a dielectric-dependent hybrid + spin-orbit coupling run on junction between BaTiO3 and PbTiO3, strained to BaTiO3 (001) finished: valence band lineup (BaTiO3 measured from PbTiO3) = -0.905 eV, computed Eg(BaTiO3) = 3.19 eV, computed Eg(PbTiO3) = 2.36 eV
r²SCAN run on N4 Y3 Zr1(201) surface in Cmmm finished: work function Φ = 1.83 eV
r2SCAN+rVV10 with HSE06 band edges run on tetragonal CuAl2 (101)/monoclinic Al2O3 (100) (remark: this method failed a lab check: a barrier's change between two metals on one substrate) finished: Schottky barrier height for electrons = 2.31 eV, Schottky barrier height for holes = 4.33 eV
r2SCAN+rVV10 with HSE06 band edges run on cubic ZrRu (110)/cubic RuSi (110) (remark: this method failed a lab check: a barrier's change between two metals on one substrate) finished: Schottky barrier height for electrons = 0.425 eV, Schottky barrier height for holes = 0.271 eV
r2SCAN+rVV10 run on C2/m Y2Si2O7(110) on P4/nmm LaCuOS(001) finished: work of separation per unit area = 1.02 J m⁻², minimum interfacial distance = 1.98 Å, dipole-induced potential shift at the interface = 0.0794 eV
HSE06 + spin-orbit coupling run on junction between Ga0.9375Al0.0625Sb and Ga0.5625Al0.4375Sb, strained to GaSb (001) finished: conduction band lineup (Ga0.5625Al0.4375Sb measured from Ga0.9375Al0.0625Sb) = 0.317 eV, valence band lineup (Ga0.9375Al0.0625Sb measured from Ga0.5625Al0.4375Sb) = 0.162 eV, computed Eg(Al0.0625Ga0.9375Sb) = 0.640 eV, computed Eg(Al0.4375Ga0.5625Sb) = 1.12 eV
r2SCAN+rVV10 run on film of cubic NaCl (100) on cubic InSb (110) finished: work of separation per unit area = 0.165 J m⁻², minimum interfacial distance = 3.33 Å, dipole-induced potential shift at the interface = -0.0448 eV
r2SCAN+rVV10 with HSE06 band edges run on Pnma GeS(100) on I41/amd LuPO4(100) finished: valence band lineup (GeS measured from LuPO4) = 3.82 eV, conduction band lineup (GeS measured from LuPO4) = -2.78 eV
r2SCAN+rVV10 run on monolayer WS2 supported on Pb (100) finished: unrelaxed separation energy per unit area = 0.346 J m⁻², interlayer distance = 3.32 Å, contact work function = 3.98 eV, vacuum level shift on adding the 2D layer = 0.338 eV
r2SCAN+rVV10 run on F-43m ErNiSb(110) on Pnma BaCu2S2(100) finished: work of separation per unit area = 1.84 J m⁻², minimum interfacial distance = 2.34 Å, dipole-induced potential shift at the interface = -0.768 eV
HSE06 with r2SCAN's spin-orbit shift run on 2D heterostructure TeO2/MoS2 finished: computed Eg(MoS2) = 2.07 eV, computed Eg(TeO2) = 3.67 eV
r2SCAN+rVV10 run on film of body-centered cubic Li (110) on body-centered cubic W (111), fit 4 finished: work of separation per unit area = 2.51 J m⁻², minimum interfacial distance = 2.69 Å, CPD = -1.03 eV
r2SCAN+rVV10 with HSE06 band edges run on F-43m Li2AgSb(110) on Fm-3m Li3Sb(110) finished: valence band lineup (Li2AgSb measured from Li3Sb) = 0.881 eV, conduction band lineup (Li2AgSb measured from Li3Sb) = 0.518 eV
r2SCAN+rVV10 run on Al6 Nb1 Zr1 in P4/mmm finished: work of adhesion Wad on MgO(001) (r2SCAN+rVV10) = 0.71 J m⁻², r2SCAN+rVV10 interface energy with MgO(001) = 2.42 J m⁻², wetting ratio with the (001) surface of MgO calculated using r2SCAN with rVV10 nonlocal correlation = 0.19
r2SCAN+rVV10 with HSE06 band edges run on Bi2Te3 on In2Se3-tet finished: conduction band lineup (Bi2Te3 measured from In2Se3-tet) = -1.03 eV
r2SCAN+rVV10 run on film of face-centered cubic Pd (110) on orthorhombic GeSe (001), fit 3 (remark: this method failed a lab check: work of separation) finished: work of separation per unit area = 2.85 J m⁻²
r2SCAN+rVV10 run on film of face-centered cubic Pt (111) on hexagonal WC (11-20), fit 4 finished: work of separation per unit area = 4.85 J m⁻², minimum interfacial distance = 2.02 Å, CPD = 1.06 eV
r2SCAN+rVV10 with HSE06 band edges run on 2D heterostructure Mg(OH)2/WSTe finished: conduction band lineup (Mg(OH)2 measured from WSTe) = 1.95 eV
r2SCAN+rVV10 run on film of face-centered cubic Pt (110) on hexagonal GaN (11-20), fit 2 finished: minimum interfacial distance = 2.07 Å, dipole-induced potential shift at the interface = 0.594 eV
r2SCAN+rVV10 run on film of rhombohedral InGaZnO4 (11-20) on monoclinic Ba2ZnO3 (001) finished: work of separation per unit area = 1.41 J m⁻², minimum interfacial distance = 1.88 Å, dipole-induced potential shift at the interface = 1.07 eV
r2SCAN with HSE06 band edges run on W3Tl on top of a-SiO2 (remark: a learned potential made the glass; doubtful) finished: Schottky barrier height for holes = 5.13 eV
r2SCAN+rVV10 run on film of body-centered cubic W (100) on SiO2 (110) [I-42d], fit 2 finished: minimum interfacial distance = 1.98 Å
r²SCAN run on CuOs on top of a-Al2O3 (remark: a learned potential made the glass; this method failed a lab check: effective work function on HfO₂) finished: Φm,eff = 4.23 eV
r2SCAN+rVV10 run on film of tetragonal TiSb2 (101) on CsCl-type ErMg (110) finished: work of separation per unit area = 2.27 J m⁻², minimum interfacial distance = 2.71 Å, CPD = 0.528 eV